1. Mo((CH3)3CNH2)(NH) adsorbed on Mo/N-terminated β-Mo2N(001): optB88-vdW//rev-vdW-DF2 (remark: the same calculation in rev-vdW-DF2 missed its lab check) ΔEf [Mo(s), CH4(g), NH3(g), H2(g) reference] 1.70 eV
2. Al2O3(0001) (α phase, clean surface), ordered monolayer of the alcohol C12H26O (R-OH → RO* + H*, R = dodecyl, H* on a surface anion), 2.56 molecules per square nanometre, with 1 in the computational cell: r²SCAN+rVV10 on rev-vdW-DF2 geometries (remark: not checked against measurements) energy change per molecule on reaction of the gas with the uncoated surface (negative if energy is released) -2.66 eV
3. the reaction NH3* → NH2* + H* on Co(0001): harmonic transition-state theory on rev-vdW-DF2 (remark: this method missed its lab check on barriers) decadic logarithm of the forward rate coefficient in s⁻¹ at 200 °C 2.2, decadic logarithm of the forward rate coefficient in s⁻¹ at 300 °C 4.0, decadic logarithm of the forward rate coefficient in s⁻¹ at 400 °C 5.3, log10 of the reverse reaction rate per site in s⁻¹ at unit coverages and 300 °C 3.0, reactive sticking coefficient at 300 °C (log10) -4.2
4. gas-phase reaction Si(OCH3)3(CH2CH2CH3) + Si(OH)(CH3)(OSiH3)2 → Si(CH3)(OSiH3)2(OSi(OCH3)2(CH2CH2CH3)) + CH3OH, second reactant: a molecular model of a silanol beside a methyl; surface modeled: a low-k organosilicate: PW6B95-D3(BJ)//ωB97X-D3(BJ) (remark: not checked against measurements) activation enthalpy at 298 K relative to the separated reactants on the singlet surface 45.2 kJ/mol